At the GFN1-xTB (tight binding) level, rutile TiO2 (P42/mnm) shows an energy relative to the Pbca phase of 2.89 meV/atom.
At the PBE level, In2O3 (Pbcn) shows an energy relative to the Pbca phase of 8.00 meV/atom.